DFT (PBE) run on B2 FeCo finished: density of electronic states g(E) within roughly 0.2 eV on either side of the Fermi level = 0.719 states/eV per atom, spin polarization P close to the Fermi level = -61.63 %, G_VRH = 92.31 GPa, E_VRH = 238.6 GPa, C11 = 265.2 GPa, C12 = 155.0 GPa